Calculated properties

- IGZO (space group P2/m), substitutional Tc on the Ga site, with its cations ordered, net spin 3 μB at charge +1 and 4 μB at charge 0: r²SCAN (remark: one charge would lose its carrier to a band; this method missed its lab check) E(+1/0) - E_VBM 1.92 eV, E_CBM - E(+1/0) -0.13 eV
- otherwise H-terminated Si(110), reaction SiF4(g) → SiF3* + F* (dissociative adsorption) at two bonded surface atoms (bare Si and bare Si), simulation cell of area 1.25 nm²: r2SCAN+rVV10 ZPE contribution to E_a (from the adsorbed state) 0.00 eV, zero-point energy correction to the transition-state energy relative to the separated reactants 0.01 eV, ZPE contribution to the adsorption energy of the intact reactant 0.01 eV, zero-point correction to the reaction energy (from the separated reactants to the product) 0.03 eV
- α-quartz SiO2, complex of a substitutional phosphorus impurity at the silicon site and a substitutional arsenic impurity at the silicon site (P_Si–As_Si), charge -1, spin 1/2, about C1 symmetry, nucleus: P with 4 O at 1.45 to 1.57 Å, part of the defect, 3.87 Å from the atom with the most spin: HSE (remark: this charge is never the stable one; the isotropic part lacks core polarization) smallest-magnitude principal value of the ³¹P hyperfine tensor 19.7 MHz, ³¹P hyperfine parameter A_yy (principal value of intermediate magnitude) 20.9 MHz, ³¹P principal hyperfine coupling constant (largest in magnitude) 27.0 MHz
- reaction Ru(Me-amd)2(CO)2(g) + 10 N2O(g) → Ru(s) + 6 CO2(g) + 4 HCN(g) + 7 H2(g) + 10 N2(g), Me-amd: N,N'-dimethylacetamidinate: rev-vdW-DF2 (remark: this method missed its lab check, putting depositions too far uphill) reaction energy from total electronic energies -15.42 eV, reaction free energy ΔG(T = 200 °C, p_i = 1 bar for each gas) -28.00 eV, reaction free energy ΔG(T = 300 °C, p_i = 1 bar for each gas) -30.17 eV, reaction free energy ΔG(T = 400 °C, p_i = 1 bar for each gas) -32.37 eV
- cyclo[CCH(O)CHCHCHCH] adsorbed on Mo(111): rev-vdW-DF2 shortest O–Mo bond length between adsorbate and surface 2.10 angstrom, shortest C–Mo bond length between adsorbate and surface 2.14 angstrom, O–C bond length in the adsorbate 1.45 angstrom, longest C–C bond in the adsorbed species 1.54 angstrom
- β-Si3N4 (space group P6_3/m), substitutional carbon impurity at the nitrogen site (C_N), 3-fold Si-coordinated N site, mean distance 1.73 Å, total magnetic moment 1 μB for q = 0 and 0 μB for q = -1, metastable configuration for q = -1: r²SCAN (remark: such barriers missed their lab check, and real ones can be far lower) E_b,n (classical, CC diagram, q = 0 before capture) 1.46 eV, Marcus electron-capture barrier, q = 0 1.56 eV, E_b (Marcus), hole capture, q = -1 0.38 eV
- N-on-Se substitutional defect in suspended monolayer 2H-WSe2 subjected to 4% equibiaxial tension: dielectric-dependent range-separated hybrid r2SCAN most stable charge state for E_F at midgap 0.00 e, highest accessible stable charge state q 1 e, minimum stable defect charge q_min -1 e
- Si0.5Ge0.5(100)-(2×1) with the dangling bond of each dimer atom saturated by one H, reaction Ge-H* + Ge2H6 → Ge-GeH2(GeH3)* + H2, 1.22 nm² supercell, gas pressure 10 Pa: transition-state theory on ωB97M-V//r2SCAN+rVV10 (remark: not checked against measurements; one random arrangement of the alloy) log10 of the first-order rate constant for desorption of the gaseous product in s⁻¹ at 250 °C 12.2
- intermediate of the gas-phase ligand exchange Ru(EtCp)(dmpd) + AlH3 → RuH(dmpd) + AlH2(EtCp), singlet, with both the old and the new bonds; dmpd: 2,4-dimethylpentadienyl: ωB97X-D3(BJ) Al–C distance (bond formed in the reaction) 2.02 angstrom, Al-C Mayer bond order (bond formed by the reaction) 1.10
- bare Cu(110), surface Cu atom (bonded to 7 Cu; level with the surface's top heavy atom; one of 12 alike): PBEsol ΔSCF on r2SCAN+rVV10 geometries E_B(Cu 2p3/2) (E_F = 0, calibrated to one experimental line) 932.36 eV, ΔBE(Cu 2p3/2) vs. the substrate peak -0.45 eV
- Ti(CH3)(NH3)Cp2 adsorbed on N/Ti-terminated TiN(100): rev-vdW-DF2 total net Bader charge summed over the adsorbate atoms 0.03 e, adsorption-induced work function shift Δφ for a surface area of 1.34 nm² per adsorbate -0.28 eV, harmonic ν_max of the adsorbate 3446 cm⁻¹
- the gas-phase ion-pair formation e⁻ + CF3CHF → CF3CH⁺ (rearranged) + F⁻ + e⁻, parent molecule: 1,2,2,2-tetrafluoroethyl radical: PBE0-D3(BJ)//ωB97X-D3(BJ) (remark: not checked against measurements) thermochemical onset at 0 K 9.48 eV